First-principles data

Formula, Case, Method, Remark, Pt 4f7/2 core-level binding energy relative to E_F (calibrated against one experimental peak) [eV], Pt 4f7/2 binding energy shift relative to the substrate peak [eV]
bare (111)-oriented platinum surface, "surface Pt atom (bonded to 9 Pt, and to N and 3 Si of the adsorbate; 0.1 Å below the adsorbate-free surface's top heavy atom) beside reacted trisilylamine (split into H3NSi3 (on Pt) and 6 × H (on Pt)), adsorbed at a surface density of 0.94 × 10¹⁴ per cm²", RPBE ΔSCF on r²SCAN+rVV10 geometries, "its lab check passed, but had no case like this; other products may be lower", 71.31, 0.25